| Crystal | Case | Method | Remark | Result |
|---|---|---|---|---|
| InAsP (P fraction 0.3125)–CdSe heterointerface, coherently strained to (110)-oriented In₀.₁₂₅Ga₀.₈₇₅Sb | - | HSE06 with spin–orbit coupling | - | valence band offset (InAs₀.₆₈₇₅P₀.₃₁₂₅ relative to CdSe) 0.746 eV; calculated band gap Eg of InAs₀.₆₈₇₅P₀.₃₁₂₅ 0.299 eV; calculated band gap Eg of CdSe 1.342 eV |
| TaB₂(0001) covered by Hf(0001) | - | r2SCAN+rVV10 | - | interfacial work of separation 7.37 J m⁻²; d_min (film–substrate) 2.45 Å; work function difference (Hf minus TaB₂) -1.58 eV |
| InGaAs₂(100) [zincblende (110)] covered by Nb₂Se₃(10-1) | - | r2SCAN+rVV10 | - | d_min (film–substrate) 3.00 Å; interfacial dipole 0.14 eV |
| I-42d AgGaS2(110) on R-3m KHoS2(10-11) | - | r2SCAN+rVV10 with HSE06 band edges | 4f levels left out | valence band offset (AgGaS₂ relative to KHoS₂) 0.47 eV; conduction band offset (AgGaS₂ relative to KHoS₂) -0.44 eV |
| Ca₅P₃O₁₂F(0001) contacted by FeSn(0001) | - | r2SCAN+rVV10 with HSE06 band edges | this method failed a lab check: a barrier's change between two metals on one substrate | Schottky barrier Φn 3.70 eV; Schottky barrier Φp 3.84 eV |
| hexagonal BN(0001) covered by Ba₂PbO₄(001) | - | r2SCAN+rVV10 | - | interfacial work of separation 0.40 J m⁻²; d_min (film–substrate) 2.92 Å; interfacial dipole -0.09 eV |
| F-43m InAs(110) on P-4m2 CdZnTe2(100) [zincblende (110)], fit 3 | - | r2SCAN+rVV10 | - | interfacial work of separation 0.47 J m⁻²; closest approach of atoms across the junction 2.43 Å; interfacial dipole -0.07 eV |
| Rh(100) covered by PbZrO₃(001) (distorted by relaxation) | - | r2SCAN+rVV10 | this method missed its lab check | out-of-plane high-frequency dielectric constant of the film 5.73 |
| InSe(0001) (P-6m2) contacted by YAg(110) | - | r2SCAN+rVV10 with HSE06 band edges | this method failed a lab check: a barrier's change between two metals on one substrate | Schottky barrier Φn 0.84 eV; Schottky barrier Φp 0.27 eV |
| SiO₂(100) (I-42d) covered by CuAl(11-2) | - | r2SCAN+rVV10 | - | d_min (film–substrate) 1.73 Å |
| Zr₃Te(100) covered by NbP(101) | - | r2SCAN+rVV10 | - | interfacial work of separation 3.52 J m⁻²; d_min (film–substrate) 2.45 Å; work function difference (NbP minus Zr₃Te) 2.46 eV |
| interstitial chlorine impurity at the interface between Al(001) and Si(001) | 1.69×10¹⁴/cm² | HSE06 | the contact is strongly strained; a lone dopant may differ; an idealized interface; the same calculation in r2SCAN failed its lab check | energy of an interstitial in bulk Si relative to the main interface site 3.23 eV; E(interstitial at interface) − E(main interface site) 0.00 eV; site preference energy for Al substitution in the interface, measured from the main interface site -0.02 eV; energy of an interstitial in bulk Al relative to the main interface site 1.91 eV |
| Fd-3m YNi2(111) on R-3 Zn2SiO4(21-31) | - | r2SCAN+rVV10 | - | d_min (film–substrate) 2.19 Å; interfacial dipole -1.49 eV |
| RhBi/Ge(111) metal-semiconductor junction | - | r2SCAN with HSE06 band edges | this method failed its lab check | Schottky barrier Φn 0.53 eV; Schottky barrier Φp 0.12 eV |
| Ge0.90625Sn0.09375/In0.4375Ga0.5625P on Ge(110) | - | HSE06 with spin–orbit coupling | this method failed a lab check: barrier for electrons | conduction band offset (In₀.₄₃₇₅Ga₀.₅₆₂₅P relative to Ge₀.₉₀₆₂₅Sn₀.₀₉₃₇₅) 0.376 eV |
| LaSeF(0001) covered by WSe₂(0001) | - | r2SCAN+rVV10 | - | interfacial work of separation 0.23 J m⁻²; d_min (film–substrate) 2.90 Å; interfacial dipole -0.15 eV |